Computed values

a (111)-cut slab of cubic ZrO$_{2}$ (P-43m) with 5 cationic layers and vacuum on both sides (45 Å² surface cell, 2 × (one O swapped for 2 F) on each of the top and bottom faces) was studied in r2SCAN+rVV10 (remark: not checked against measurements; the film left that phase as it relaxed, and what it became depends on the search), where its average metal–oxygen bond distance for surface O bonded to 4 cations equals 2.27 Å and its average q$_{Bader}$ of surface O bound to 4 cations equals -1.35 e.

Within LAK on r2SCAN geometries, an O atom (bonded to 1 In and 2 Ga; 3.79 Å from the defect) at an O vacancy holding one H (charge +1; as H on metal; the missing O was bonded to 2 In and 1 Zn; nearest metals In at 2.0 Å, Zn at 2.1 Å, In at 2.1 Å, Ga at 3.5 Å and In at 3.5 Å) in amorphous In-Ga-Zn oxide (In:Ga:Zn = 4:2:3) (remark: such values missed their lab check; a learned potential made the glass) is found to have a ¹⁷O QCC (C_Q) of 3.14 MHz.

Within optB88-vdW//rev-vdW-DF2, the reaction Al(hfac)* → Al* + hfac* on Ru(0001) (hfac: hexafluoroacetylacetonate) (remark: this method puts whole depositions too far uphill) is found to have a ΔE$_{r}$ (each adsorbed species calculated separately) of 1.15 eV.

Ta/N co-substituted polar orthorhombic Hf$_{0.5}$Zr$_{0.5}$O$_{2}$, Ta at 3.12% of the cation sublattice and N at 1.56% of the anion sublattice (fully relaxed at zero stress, one Zr$_{16}$Hf$_{15}$TaO$_{63}$N special quasirandom structure, uniform switching path that exchanges the polar and spacer layers) was studied in PBEsol (remark: not checked against measurements), where its ΔE(reversed − initial), same dopant site occupancy equals 6.9 meV per formula unit and its half of the polarisation reversal 2P_s along the c-axis equals 54.8 μC/cm2.

Mg-substituted wurtzite ZnO (16.7% cation-site substitution) ((0001) layer under equibiaxial strain of +3%, one Zn$_{40}$Mg$_{8}$O$_{48}$ special quasi-random cell, domain-wall-free polarity inversion through the h-BN-like layered structure) was studied in HSE06 on r2SCAN+rVV10 geometries, where its computed energy band gap (at the transition state) equals 3.27 eV.

Within transition-state theory on r2SCAN+rVV10, the reaction O-H* + Ru(EtCp)2 → O-Ru(EtCp)* + EtCpH (Ru(EtCp)2 = bis(ethylcyclopentadienyl)ruthenium) at a full inhibitor layer of bis(dimethylamino)dimethylsilane (bound by SiMe2(NMe2)2 + H* → SiC4H12N* + C2H7N; 3.1 per nm²), less one molecule per cell, on amorphous Ta$_{2}$O$_{5}$ surface with an OH density of 4.7 nm⁻² (1.27 nm² slab cell, gas phase at 10 Pa) (remark: not checked against measurements; no saddle was found; one patch of a glass that a learned potential made; the products lie above the transition state; the slab has a lower form; with estimated vibrations) is found to have a lg of the reactive collision probability at the surface at 250 °C of -18.9.

Within RPBE//r2SCAN+rVV10, the reaction NH2* → NH* + H* (decomposition of an adsorbed fragment; the group's H moves to a surface N atom that is three or more bonds from its site, and its N atom bonds to a surface Ga atom that is two bonds from its site) at two bonded surface atoms (Ga-NH2 and N-H) on otherwise clean GaN(10-10) surface (cell cross-section 1.32 nm² parallel to the surface) (remark: not checked against measurements) is found to have a ΔE$_{rxn}$ of 0.30 eV.

Within rev-vdW-DF2, the band of the symmetric Ge-H stretch of GeH3 bonded to Si (one mode per cell) at the reacting site before the step GeH3* → GeH* + H2(g) (at two bonded surface atoms (Si-GeH3 and Si-H)) on otherwise H-terminated Si(110) (cell covering 1.3 square nanometres) is found to have an average length of the stretching bonds of 1.544 Å.

The reaction Si-N + CH3OH → Si-OCH3 + H-N of one molecule with one Si-N bond in hydrogenated amorphous silicon nitride (a-SiN:H, 20 at.% H, Si$_{44}$N$_{62}$H$_{26}$ supercell) (at one 1.79 Å bond picked for a low transition state, with the attacked Si bonded to 1 H and 3 N, and the leaving N to 1 H and 2 Si at angles of 119° and 126° to the bond, at the transition state) was studied in r2SCAN+rVV10 (remark: the glass is a bond-switching model), where its partial charge of the attacked silicon from Bader analysis equals 3.02 e, its Bader charge on the leaving N atom equals -1.85 e, its Bader charge on the O atom of the molecule equals -1.32 e and its Bader charge q(H) of the transferred atom equals 0.62 e.

Within HSE06 (partly with r2SCAN force constants) + T-matrix and Boltzmann transport, P on O's site in ZnInGaO4 (R3m) (ordered model, (3 Ga + 1 Zn)-coordinated O site, charge -1, no free-carrier scattering, averaged over directions) (remark: the same calculation in r2SCAN missed its lab check on dopants that give free carriers; the defect's scattering is probably a little low; the real, disordered material conducts heat much less well) is found to have a lattice thermal conductivity κ$_{L}$ (300 K, 1e17 defects/cm³) of 25.4 W/mK, a 300 K lattice thermal conductivity at a defect density of 1E18 cm-3 of 25.1 W/mK, a 300 K lattice thermal conductivity at a defect density of 1E19 cm-3 of 23.2 W/mK, a lattice thermal conductivity κ$_{L}$ (300 K, 1e20 defects/cm³) of 16.7 W/mK and a 300 K lattice thermal conductivity at a defect density of 1E21 cm-3 of 8.36 W/mK.

the gas-phase reaction SnBr → Sn + Br was studied in ωB97M-V//PBE0-D3(BJ) (remark: spin-orbit coupling is treated only roughly), where its DH_298 (bond dissociation enthalpy) equals 303.9 kJ/mol, its reaction free energy at 298 K and 1 bar equals 280 kJ/mol, its reaction free energy at 500 K and 1 bar equals 264 kJ/mol and its reaction free energy at 700 K and 1 bar equals 247 kJ/mol.

Y(MeCp)3 adsorbed on hydroxylated α-Al2O3(0001), with 15.3 bridging OH per nm² (coverage 0.73 per nm², intact) was studied in RPBE-D3//r2SCAN+rVV10 (remark: not checked against measurements), where its E$_{ad}$ (negative values indicate attraction to the surface) equals -0.99 eV.

Within transition-state theory on r2SCAN+rVV10, the reaction O-H* + O-AlMe(OiPr)* → (O)2Al(OiPr)* + CH4 (later ligand exchange; following O-H* + AlMe2(OiPr) → O-AlMe(OiPr)* + CH4; the grafted Al is bonded to one O and one OH of the surface) on amorphous SiO$_{2}$ surface with an OH density of 4.1 nm⁻² (cell cross-section 1.45 nm² parallel to the surface) (remark: this method missed its lab check on barriers; a higher saddle may lie on the way; one patch of a glass that a learned potential made) is found to have a lg(k/s⁻¹) at 100 °C of 1.4, a lg(k/s⁻¹) at 200 °C of 3.7, a lg(k/s⁻¹) at 300 °C of 5.2 and a lg(k/s⁻¹) at 400 °C of 6.3.

An O atom (bonded to 2 Hf at 1.93 to 1.95 Å with an angle of 149°; 5.7 Å from the defect's centre; 4.8 Å into the amorphous HfO2 from the interface) at an O vacancy (charge 0; 1.7 Å into the amorphous HfO2 from the interface) in a stack of amorphous HfO2 on amorphous Al2O3 was studied in r2SCAN ΔSCF on HSE06 geometries (remark: atoms' shifts narrowly missed their lab check; one small model of the interface), where its O 1s core-level shift relative to the same atom in the defect-free structure equals 0.15 eV.

ScBr$_{3}$ on Al/Sc-terminated Al$_{3}$Sc(111) was studied in rev-vdW-DF2, where its shortest Sc–Al bond length between adsorbate and surface equals 2.86 Å, its shortest Br–Sc bond length between adsorbate and surface equals 2.75 Å and its Sc–Br bond length in the adsorbate equals 2.63 Å.

A nitrogen vacancy complexed with a boron-for-silicon substitution (VN–BSi) in β-trisilicon tetranitride (No. 176) (charge -1, spin 1/2, on the N site with 3 Si at a mean 1.73 Å, about Cs symmetry, nucleus: N with 3 Si at 1.71 to 1.78 Å, 1.78 Å from the atom with the most spin) was studied in r2SCAN on HSE06 geometries (remark: this charge is never the stable one), where its quadrupolar coupling constant C$_{Q}$ for nitrogen-14 equals -2.24 MHz and its atomic spin population (Voronoi partitioning) equals 0.022 electrons.

Within HSE06, interstitial H in amorphous In-Ga-Zn oxide (In:Ga:Zn = 3:2:1) (mean over sites, Fermi level at the conduction band minimum, against ½H2) (remark: a learned potential made the glass; not checked against measurements; some of its traps are shallow in r2SCAN, and may ionise in a larger cell) is found to have a formation energy of the defect in the -1 charge state of 0.75 eV.

Within r2SCAN, interstitial H in rutile GeO2 (P42/mnm) is found to have a Q$_{Bader}$(H), q = +1 of 0.63 e.

Within PBE0-D3(BJ)//ωB97X-D3(BJ), gaseous FeBr(CO)3 (name: bromotricarbonyliron) (remark: not checked against measurements) is found to have an anion vertical electron detachment energy (VEDE) of 3.27 eV.

A free-standing 3.01 nm thick (111) film of RuAl (Pm-3m) (35 atomic layers, both faces Al-terminated, 300 K, current along [10-1]) was studied in PBEsol on rescaled r2SCAN geometries (remark: not checked against measurements), where its Sharvin conductance per unit width equals 34.5 G₀/nm, its G$_{ballistic}$/A equals 0.889 ×10¹⁵ S/m², its ratio of ballistic conductance per cross-sectional area to that of the bulk equals 0.648 and its σ/σ$_{bulk}$ (same constant τ) equals 0.418.

Within r2SCAN+rVV10 + harmonic transition-state theory on rescaled r2SCAN geometries and vibrations, H migration by the interstitial mechanism in Os (P63/mmc) (no tunneling, in the fastest direction, along [001]) (remark: the same calculation in r2SCAN missed its lab check on activation energies) is found to have a log₁₀ D (D in m²/s) at 100 °C of -13.3, a log₁₀ D (D in m²/s) at 400 °C of -10.2, a log₁₀ D (D in m²/s) at 800 °C of -8.8, an activation energy for diffusion from the Arrhenius slope at 400 °C of 0.52 eV and a log10 of the diffusion pre-exponential factor D$_{0}$ (m²/s) at 400 °C of -6.3.

La_Hf in TiN(111)/o-Hf$_{0.5}$Zr$_{0.5}$O$_{2}$/TiN(111) (O excess of 5.6 nm⁻²) (interface 1, 2.8 Å from the electrode's outer plane, site bound to 7 O, 6.3×10¹³ /cm²) was studied in PBEsol (remark: one site in one model; not checked against measurements), where its energy to form the defect with electrons exchanged at the electrode Fermi level and atoms with dhcp lanthanum and hcp hafnium equals -0.78 eV.

An O atom (bonded to 2 Ga and 1 Zn; 2.65 Å from the defect) at an O vacancy (charge +2; the missing O was bonded to 2 Ga and 1 Zn; nearest metals Zn at 1.9 Å, Ga at 2.2 Å, Zn at 2.5 Å, Zn at 2.6 Å and Ga at 2.9 Å) in amorphous In-Ga-Zn oxide (In:Ga:Zn = 1:1:2) was studied in r2SCAN (remark: such values missed their lab check; a learned potential made the glass; includes a lasting rearrangement of the glass), where its ¹⁷O QCC (C_Q) equals 4.64 MHz and its η$_{Q}$ equals 0.63.

Within r2SCAN, an O atom (bonded to 1 Ga and 3 Zn; 2.74 Å from the defect) at an O vacancy (charge +2; the missing O was bonded to 2 Ga and 2 Zn; nearest metals Ga at 1.8 Å, Ga at 2.4 Å, Zn at 2.5 Å, Zn at 2.8 Å and Zn at 2.8 Å) in amorphous Ga-Zn-O with Ga:Zn = 1:1 (remark: not checked against measurements; a learned potential made the glass; includes a lasting rearrangement of the glass; without the cell's charged background, about 0.2 eV higher per unit of positive charge; with the core hole its sign may differ) is found to have an initial-state O 1s binding energy relative to the average for oxygen in the defect-free film of 1.20 eV and an initial-state oxygen 1s core-electron binding energy minus that of the same atom without the defect of 0.40 eV.

the TiSi(210) surface reaction SiCl$_{2}$* → SiCl* + Cl* (Si-terminated slab, cell edges b < c < a) was studied in optB88-vdW//rev-vdW-DF2 (remark: the same calculation in rev-vdW-DF2 missed its lab check), where its reaction barrier measured from the adsorbed reactant equals 0.11 eV and its apparent activation energy relative to the gas-phase reactant equals -2.31 eV.

interstitial Co in amorphous TiO$_{2}$ (averaged over the lowest-energy site in each cell) was studied in DD-PBE0 on r2SCAN geometries (remark: not checked against measurements; a learned potential made the glass), where its charge-state transition level (+2/+3) referenced to the VBM equals 1.61 eV.

An added N atom (bonded to 3 Si at 1.78 to 1.79 Å; 4.0 Å into the 4H-SiC from the interface at the Si face (0001) of 4H-SiC) at a C vacancy with 3 N in place of 3 Si beside it (charge +2; spin moment 1 μB; 3.7 Å into the 4H-SiC from the interface at the Si face (0001) of 4H-SiC) in a stack of SiO$_{2}$ on the basal planes of 4H-SiC was studied in HSE06 ΔSCF (remark: atoms' shifts narrowly missed their lab check; one small model of the interface; the mean of any spin-split line; includes a wider rearrangement of the stack; atoms move off their sites), where its XPS binding energy of N 1s with respect to the valence band edge of 4H-SiC, calibrated to a single experimental line equals 396.49 eV.

Ni(Me-amd)2 adsorbed on Al/Ni-terminated NiAl(110) (Me-amd: N,N'-dimethylacetamidinate) was studied in detailed balance with unit sticking on r2SCAN+rVV10//rev-vdW-DF2 (remark: the same calculation in rev-vdW-DF2 missed its lab check on binding energies), where its log10 k$_{des}$ (s⁻¹) at 200 °C equals -14.4, its log10 k$_{des}$ (s⁻¹) at 300 °C equals -8.2 and its log10 k$_{des}$ (s⁻¹) at 400 °C equals -3.8.

P42/nmc tetragonal ZrO$_{2}$ containing 6.25% silicon on the metal sites (Zr$_{30}$Si$_{2}$O$_{64}$ SQS supercell, one configuration, matched to the polar phase's (111) plane at +3% biaxial strain, own lowest-energy orientation) was studied in r2SCAN+rVV10 (remark: the tetragonal cell is distorted, and is tetragonal only on average), where its crystal density equals 5.751 g/cm³ and its effective polar phonon frequency ω$_{eff}$ equals 273 cm^-1.

Within PBEsol + Landauer transport, Cu substituting for Si at the Σ5 (310)[001] symmetric tilt grain boundary in fluorite CoSi2 (1.12 solute atoms/nm²) (remark: the same calculation in r2SCAN missed its lab check on pure metals' clean boundaries; a lower structure may exist; may not be converged) is found to have a change in specific resistance relative to the clean grain boundary of 0.080 fΩ m², a RA of 2.31 fΩ m², an electron reflection coefficient R (mean) of 65.1 % and a Landauer–Büttiker conductance per unit area of 0.2818 ×10¹⁵ S/m².

the aqueous oxidation of the Si-Si bond of Si(SiH3)F2-SiH3 (a cluster model of silicon) by Cl2 (3 further explicit waters, etchant at 1 mol/L, an alternative to the lowest path found, one-step oxidation) was studied in LC-ωPBE-D3(BJ)/SMD//B3LYP-D4 (remark: this method missed its lab check), where its Gibbs free energy barrier at 25 °C (largest rise from the reactants or any preceding minimum) equals 76.1 kJ/mol.

Within scalar-relativistic r2SCAN, the N + Ga system (two neutral atoms in free space) (lowest electronic state located, positive if the negative end points away from Ga) is found to have a dipole moment at R = 0.9 Å of 0.62 D, a dipole moment at R = 1 Å of 1.41 D, a dipole moment at R = 1.1 Å of 2.14 D, a dipole moment at R = 1.2 Å of 2.75 D, a dipole moment at R = 1.3 Å of 3.24 D and a dipole moment at R = 1.4 Å of 3.55 D.